Computed values

When one impact of a neutral 50 eV Ar atom on Cl-covered Si(111) with one Cl adsorbed on each first-layer Si atom (vertical incidence, aimed 0.1 Å from the highest Si, line passing 0.10 Å from an Cl at z = +2.1 Å and 0.10 Å from an Si at z = 0 (z up from the top), slab 0 K) is calculated with RPBE on r2SCAN geometries (remark: not checked against measurements; the slab is thin for this impact; one trajectory, not a mean), the E(relaxed slab) + E(departed species at rest) − E(initial slab) − E(free projectile) is 6.59 eV.
We ran r2SCAN on one impact of a neutral 50 eV Ar atom on Cl-terminated Si0.5Ge0.5(100)-(2×1) (one Cl per dimer atom) (incident at 55° from the normal, on a line that passes 1.64 Å from Cl 2.0 Å above the top and 1.44 Å from Cl 1.9 Å above the top, slab at 0 K) (remark: not checked against measurements; a longer run might end differently; one trajectory, not a mean) and found that its E(relaxed slab) + E(departed species at rest) − E(initial slab) − E(free projectile) is 2.28 eV.
When one impact of a neutral 25 eV Ar atom on monolayer of WS2 (incident along the normal, aimed at a point 0.1 Å from the highest atom, which is S, on a line that passes 0.10 Å from S at the top and 1.73 Å from W 1.6 Å below the top, slab at 0 K) is calculated with PBEsol on r2SCAN geometries (remark: not checked against measurements; one trajectory, not a mean), the E(relaxed slab) + E(departed species at rest) − E(initial slab) − E(free projectile) is 7.47 eV.
When one impact of a neutral 15 eV He atom on bare W(100) (incident along the normal, on a line that passes 1.18 Å from W at the top and 1.37 Å from W 1.5 Å below the top, slab at 0 K) is calculated with PBEsol on r2SCAN geometries (remark: not checked against measurements; a longer run might end differently; one trajectory, not a mean; too near zero to tell its sign), the ΔE_lasting = E(relaxed slab with He) + E(whatever left it, at rest) − E(untouched slab) − E(free He) is 0.26 eV.
When one impact of a neutral 35 eV Ar atom on rearranged form of amorphous Al2O3 with F (incident along the normal, on a line that passes 1.32 Å from F 0.7 Å above the top and 1.45 Å from Al 0.5 Å below the top, slab at 0 K) is calculated with RPBE on r2SCAN geometries (remark: not checked against measurements; one trajectory, not a mean; a learned potential made the glass), the E(relaxed slab) + E(departed species at rest) − E(initial slab) − E(free projectile) is 0.66 eV.
When one impact of a neutral 5 eV Cl atom on structurally rearranged amorphous Si3N4 surface bearing NH2 and NH groups (incident along the normal, aimed at a point 0.1 Å from the highest Si atom, on a line that passes 0.60 Å from H 0.7 Å above the top and 0.66 Å from N at the top, slab at 0 K) is calculated with r2SCAN+rVV10 on r2SCAN geometries (remark: not checked against measurements; one trajectory, not a mean; a learned potential made the glass), the ΔE_lasting = E(relaxed slab with Cl) + E(whatever left it, at rest) − E(untouched slab) − E(free Cl) is -1.88 eV.
When one impact of a neutral 25 eV Ar atom on α-quartz SiO2(0001) with 9.7 geminal silanols per nm² after substituting F for 6.3 OH per nm² (normal incidence, impact line 0.42 Å from a top F atom and 1.70 Å from a H atom 0.1 Å below the top, slab at 0 K) is calculated with r2SCAN (remark: not checked against measurements; one trajectory, not a mean), the E(relaxed slab) + E(departed species at rest) − E(initial slab) − E(free projectile) is 3.94 eV.